Task: estimate the r2SCAN result for a neutral Ba-on-Sr antisite in BaSr2CrF8 (P-1) (36-atom cell, from the pure elements).
Answer: formation energy 0.22 eV

Task: estimate the HSE06 result for a neutral Sn vacancy (site 2 of 4) in Sn4Si4CGe7 (Pm) (32-atom cell, from the pure elements) (remark: doubtful: it includes the strain energy of another functional's geometry).
Answer: formation energy 2.44 eV

Task: estimate the r2SCAN result for the neutral Sc vacancy (V_Sc) in ScPtPdZn (I-4m2, #119) (32-atom cell, μi = μi(pure element)).
Answer: formation energy 3.15 eV

Task: estimate the r2SCAN result for a neutral Ga-on-Ag antisite (Ga_Ag) in AgZn2GaO4 (I-42m, #121) (32-atom cell, μi = μi(pure element)).
Answer: formation energy -0.49 eV

Task: estimate the r²SCAN+SOC result for the neutral Mo vacancy (V_Mo) in HfZrMoN3 (P-6m2, #187) (48-atom cell, μi = μi(pure element)) (remark: doubtful: it includes the strain energy of another functional's geometry).
Answer: formation energy 0.16 eV

Task: estimate the PET-OMat-S (machine-learned potential) result for the neutral Cl vacancy (V_Cl) (next to 2 Gd) in Gd2SCl4 (C2/c, #15) (28-atom cell, μi = μi(pure element)).
Answer: formation energy 2.95 eV

Task: estimate the r2SCAN result for the neutral Sr vacancy (V_Sr) in SrScSb (P4/nmm, #129) (24-atom cell, μi = μi(pure element)).
Answer: formation energy 1.63 eV

Task: estimate the HSE06 result for the neutral As vacancy (V_As) in RuAsP (P2/m, #10) (24-atom cell, μi = μi(pure element)) (remark: doubtful: it includes the strain energy of another functional's geometry).
Answer: formation energy 3.79 eV

Task: estimate the LDA result for the neutral Te self-interstitial (Te_i) in Co2PtTe4 (Fd-3m, #227) (28-atom cell, μi = μi(pure element)) (remark: doubtful: it includes the strain energy of another functional's geometry).
Answer: formation energy 2.19 eV

Task: estimate the HSE06 result for a neutral Cu vacancy (6-fold site) in Cu7BiO12 (Im-3) (40-atom cell, from the pure elements) (remark: doubtful: it includes the strain energy of another functional's geometry).
Answer: formation energy 2.73 eV

Q: What does PBEsol give for the neutral Zr vacancy (V_Zr) (site 3 of 3) in Zr3Ta5C8 (Cm, #8) (48-atom cell, μi = μi(pure element))?
A: The formation energy is 7.75 eV.

Q: What does r²SCAN+D3(BJ)-ATM give for the neutral Pd vacancy (V_Pd) (site 1 of 3) in Pd5Sn (Cmmm, #65) (Pd-rich case, periodic cell with 36 atoms)?
A: The formation energy is 0.86 eV.

Q: What does LDA give for the neutral Te vacancy (V_Te) (next to 3 In) in AgIn2Te3I (P1, #1) (28-atom cell, μi = μi(pure element)) (remark: doubtful: it includes the strain energy of another functional's geometry)?
A: The formation energy is 2.07 eV.

Task: estimate the PET-OMAD-S (machine-learned potential) result for a neutral Si-on-Hf antisite (Si_Hf) in Hf2Mo3Si (P63/mmc, #194) (36-atom cell, μi = μi(pure element)).
Answer: formation energy 1.54 eV

Task: estimate the PBEsol result for the neutral Au vacancy (V_Au) (5-fold site) in La2AgAu3Sn4 (P-4m2, #115) (30-atom cell, μi = μi(pure element)).
Answer: formation energy 0.76 eV

Q: What does PET-OMat-S (machine-learned potential) give for the neutral Pd vacancy (V_Pd) (4-fold site) in CaPd2Zn2 (I4/mmm, #139) (30-atom cell, μi = μi(pure element))?
A: The formation energy is 1.50 eV.